SrMg4Au5 (space group P4/mmm)
functional: DFT-r2SCAN
interband ε2 (0.5 eV): 50
interband ε2 (0.75 eV): 40
interband ε2 (1 eV): 39
interband ε2 (1.25 eV): 34
interband ε2 (1.5 eV): 19
interband ε2 (2 eV): 18

Hf2Pd3Cu3 (space group R32, No. 155)
functional: DFT-r2SCAN
interband ε2 (0.5 eV): 22
interband ε2 (0.75 eV): 11
interband ε2 (1 eV): 4.0
interband ε2 (1.25 eV): 5.2
interband ε2 (1.5 eV): 15
interband ε2 (2 eV): 27

CaCoNi (space group Imma)
functional: DFT-r2SCAN
interband ε2 (3 eV): 9.8
interband ε2 (5 eV): 6.1

Mn3Pd4Sn (space group I4/mmm, No. 139)
functional: DFT-r2SCAN
interband ε2 (3 eV): 14
interband ε2 (5 eV): 6.5